DFT results

Q: What does r2SCAN+rVV10 give for the rhombohedral KPrS$_2$(0001)/hexagonal ZnS(10-10) [4H polytype] interface?
A: The work of separation W$_{sep}$ is 0.17 J/m², the closest atomic contact across the interface is 3.21 Å and the interface dipole potential step ΔV is -0.83 eV.

Task: estimate the r2SCAN+rVV10 result for the hexagonal MnAs(10-10)/tetragonal Pt$_2$Si(101) interface.
Answer: work of separation W$_{sep}$ 1.48 J/m², closest atomic contact across the interface 2.50 Å and interfacial contact potential -0.14 eV